1. antipolar orthorhombic (Pbca) ZrO2 with La on 6.25% of the cation sites and compensating vacancies on 1.56% of the O sites, clamped to the polar phase's (111) plane at -3% biaxial strain, in its own lowest orientation, one quasi-random Zr30La2O63 cell: r2SCAN (remark: not checked against measurements) calculated bandgap energy (counting any defect levels) 3.81 eV
2. a 5-layer stack of InSe in AbbA CaaC BccB CaaC AbbA stacking, sites lettered from the bottom, anions in capitals: LDA (remark: not checked against measurements) calculated bandgap energy 0.60 eV
3. wurtzite ZnO with La on 8.33% of the cation sites and compensating vacancies on 4.17% of the cation sites, stress-free, one quasi-random Zn42La4O48 cell, uniform polarization reversal through the layered hexagonal structure: HSE06 on r2SCAN+rVV10 geometries calculated bandgap energy (at the transition state) 2.60 eV
4. V-substituted TiO2 (rutile phase, 4 V replacing Ti, 1 Ti vacancy, 16 f.u. cell), lowest arrangement found, stress-free, space group C2: HSE06 on r2SCAN+rVV10 geometries (remark: not checked against measurements) calculated bandgap energy 2.81 eV
5. polar orthorhombic HfO2 (space group Pca2_1) with 3.12% of the cations replaced by Ca and 3.12% by Mo, stress-free, one quasi-random Hf30CaMoO64 cell, lowest unconstrained path found for polarization reversal in 32 formula units: HSE06 on r2SCAN+rVV10 geometries calculated bandgap energy (at the transition state) 3.65 eV
6. zinc blende AlN with Sr on 4.17% of the cation sites and Ti on 4.17% of the cation sites, stress-free, one quasi-random Al44Sr2Ti2N48 cell: PBEsol (remark: the same calculation in HSE06 missed its lab check) calculated bandgap energy (counting any defect levels) 1.67 eV
7. polar orthorhombic HfO2 (space group Pca2_1) with 3.12% of the cations replaced by Mg and 3.12% by W, stress-free, one quasi-random Hf30MgWO64 cell, lowest unconstrained path found for polarization reversal in 32 formula units: HSE06 on r2SCAN+rVV10 geometries calculated bandgap energy (at the transition state) 3.89 eV
8. wurtzite Al0.75Sc0.25N doped with Si (6.25% of cation sites), charge-compensated by cation vacancies (2.08% of cation sites), (0001) film at 0% biaxial strain, one quasi-random Al32Sc12Si3N48 cell, lowest unconstrained path found for polarization reversal in 48 formula units: HSE06 on r2SCAN+rVV10 geometries calculated bandgap energy (at the transition state) 4.02 eV
9. polar orthorhombic (Pca21) HfO2 with La on 12.5% of the cation sites and compensating vacancies on 3.12% of the O sites, with the dopants filling adjacent cation planes in turn, normal to the polar phase's b axis, stress-free, Hf28La4O62 cell, uniform polarization reversal with oxygen crossing the cation planes, through Pbcm: HSE06 on r2SCAN+rVV10 geometries (remark: includes an atom's hop to another site) calculated bandgap energy (at the transition state) 4.86 eV
10. wurtzite-structure GaN containing 37.5 at.% magnesium and 12.5 at.% tungsten relative to total cations, stress-free, one quasi-random Ga24Mg18W6N48 cell: LDA (remark: the same calculation in HSE06 missed its lab check) calculated bandgap energy (counting any defect levels) 0.10 eV
11. vacancy-compensated Ga-doped rocksalt ZnO (Ga on 12.5% and vacancies on 6.25% of all cation sites), stress-free, one quasi-random Zn39Ga6O48 cell: PBEsol (remark: the same calculation in HSE06 missed its lab check) calculated bandgap energy (counting any defect levels) 0.98 eV
12. cubic zinc-blende GaN with 25% of the cations substituted by Zn and 8.33% by W, stress-free, one quasi-random Ga32Zn12W4N48 cell: HSE06 on r2SCAN+rVV10 geometries (remark: this method missed its lab check) calculated bandgap energy (counting any defect levels) 1.84 eV
13. La-doped, O-deficient Pca2_1 Hf0.5Zr0.5O2 with La on 6.25% of cation sites and O vacancies on 1.56% (charge-compensating) plus 3.12% (uncompensated) of the O sites, stress-free, one quasi-random Hf15Zr15La2O61 cell, uniform polarization reversal with oxygen crossing the cation planes, through Pbcm: HSE06 on r2SCAN+rVV10 geometries calculated bandgap energy (at the transition state) 1.38 eV
14. wurtzite-structure GaN containing 12.5 at.% strontium and 12.5 at.% germanium relative to total cations, stress-free, one quasi-random Ga36Sr6Ge6N48 cell: r2SCAN (remark: the same calculation in HSE06 missed its lab check) calculated bandgap energy (counting any defect levels) 0.91 eV
15. polar Pca2₁ orthorhombic ZrO2, (011) film at -3% biaxial strain, uniform polarization reversal with the polar and spacer layers swapping roles: HSE06 on r2SCAN+rVV10 geometries calculated bandgap energy (at the transition state) 5.64 eV
16. P42/nmc tetragonal ZrO2, Sr on 6.25% of cation sites, compensating O vacancies on 3.12% of O sites, clamped to the polar phase's (111) plane at -2% biaxial strain, in its own lowest orientation, one quasi-random Zr30Sr2O62 cell: HSE06 on r2SCAN+rVV10 geometries (remark: not checked against measurements) calculated bandgap energy (counting any defect levels) 5.60 eV
17. polar orthorhombic (Pca21) HfO2 with Y on 12.5% of the cation sites, Ti on 6.25% of the cation sites and compensating vacancies on 3.12% of the O sites, stress-free, one quasi-random Hf26Y4Ti2O62 cell, lowest unconstrained path found for polarization reversal in 32 formula units: HSE06 on r2SCAN+rVV10 geometries (remark: the polar phase is strongly distorted) calculated bandgap energy (at the transition state) 4.67 eV
18. W-substituted TiO2 (rutile phase, 2 W replacing Ti, 1 Ti vacancy, 16 f.u. cell), lowest arrangement found, stress-free, space group Fmmm: HSE06 on r2SCAN+rVV10 geometries (remark: not checked against measurements) calculated bandgap energy 3.45 eV
19. (Sr, Nb) co-doped monoclinic HfO2 (P21/c) with 6.25% Sr and 12.5% Nb on the cation sites, stress-free, one quasi-random Hf26Nb4Sr2O64 cell: HSE06 (remark: not checked against measurements) calculated bandgap energy (counting any defect levels) 4.58 eV
20. zinc-doped Hf0.5Zr0.5O2 in the polar Pca2_1 phase, Zn on 3.12% of cation sites with compensating V_O on 1.56% of O sites, (111) film at -2% biaxial strain, one quasi-random Zr16Hf15ZnO63 cell, lowest unconstrained path found for polarization reversal in 32 formula units: HSE06 on r2SCAN+rVV10 geometries calculated bandgap energy (at the transition state) 5.32 eV
21. magnesium and tantalum co-doped HfO2, antipolar orthorhombic phase (Pbca), at 3.12% and 6.25% of cation sites, respectively, stress-free, one quasi-random Hf29Ta2MgO64 cell: HSE06 on r2SCAN+rVV10 geometries (remark: not checked against measurements) calculated bandgap energy (counting any defect levels) 5.35 eV
22. Ba4Ti3O10 [Fmm2]: HSE06 on r2SCAN+rVV10 geometries calculated bandgap energy 3.75 eV
23. rock salt Al0.67Sc0.33N with Ca on 4.17% of the cation sites and Hf on 4.17% of the cation sites, stress-free, one quasi-random Al28Sc16Hf2Ca2N48 cell: HSE06 on r2SCAN+rVV10 geometries (remark: this method missed its lab check) calculated bandgap energy (counting any defect levels) 2.14 eV
24. tin-doped tetragonal-phase HfO2 (P42/nmc), doping level 6.25% of cation sites, clamped to the polar phase's (111) plane at 0% biaxial strain, in its own lowest orientation, one quasi-random Hf30Sn2O64 cell: PBEsol (remark: not checked against measurements) calculated bandgap energy (counting any defect levels) 4.10 eV
25. cubic zinc-blende GaN with 4.17% of the cations substituted by Mg and 2.08% by Ta, stress-free, one quasi-random Ga45Mg2TaN48 cell: r2SCAN+rVV10 (remark: the same calculation in HSE06 missed its lab check) calculated bandgap energy (counting any defect levels) 1.86 eV
26. calcium-doped Hf0.5Zr0.5O2 in the polar Pca2_1 phase, Ca on 6.25% of cation sites with compensating V_O on 3.12% of O sites, (111) film at +2% biaxial strain, one quasi-random Hf15Zr15Ca2O62 cell, lowest unconstrained path found for polarization reversal in 32 formula units: HSE06 on r2SCAN+rVV10 geometries calculated bandgap energy (at the transition state) 5.10 eV
27. polar orthorhombic HfO2 (space group Pca2_1) with 12.5% of the cations replaced by Al and 6.25% by Mo, stress-free, one quasi-random Hf26Al4Mo2O64 cell: LDA (remark: not checked against measurements) calculated bandgap energy (counting any defect levels) 1.66 eV
28. polar orthorhombic (Pca21) ZrO2 with Ga on 12.5% of the cation sites and compensating vacancies on 3.12% of the O sites, (111) film at +2% biaxial strain, one quasi-random Zr28Ga4O62 cell, uniform polarization reversal with oxygen crossing the cation planes, through Pbcm: HSE06 on r2SCAN+rVV10 geometries (remark: the polar phase is strongly distorted; includes an atom's hop to another site) calculated bandgap energy (at the transition state) 5.17 eV
29. a parallel bilayer of H-WTe2 in AbA BcB stacking, sites lettered from the bottom, anions in capitals: r2SCAN+rVV10 (remark: not checked against measurements) calculated bandgap energy 1.12 eV
30. parallel-stacked bilayer CdBr2 (AbC AbC), sites lettered from the bottom, anions in capitals: HSE06 on r2SCAN+rVV10 geometries (remark: not checked against measurements) calculated bandgap energy 4.31 eV
31. polar orthorhombic ZrO2 (space group Pca2_1) with 6.25% of the cations replaced by Zn and 6.25% by W, stress-free, one quasi-random Zr28Zn2W2O64 cell, uniform polarization reversal through the tetragonal structure: HSE06 on r2SCAN+rVV10 geometries calculated bandgap energy (at the transition state) 4.22 eV
32. wurtzite Al0.67Sc0.33N alloyed with Y at 16.7% of the cation sites, (0001) film at +3% biaxial strain, one quasi-random Al24Sc16Y8N48 cell, lowest unconstrained path found for polarization reversal in 48 formula units: HSE06 on r2SCAN+rVV10 geometries calculated bandgap energy (at the transition state) 2.80 eV